Calculated properties

PbMgO2, nanosheet, biaxial strain ε∥ = +1.5% / PBE+D3 / elastic strain energy: 4.767 meV per atom / average in-plane stress (tensile positive): 1.201 N/m
zinc-blende HgSe, +1.5% equibiaxial strain in (001) / PET-OMAD-S (machine-learned potential) / elastic strain energy: 1.373 meV per atom / average in-plane stress (tensile positive): 0.503 GPa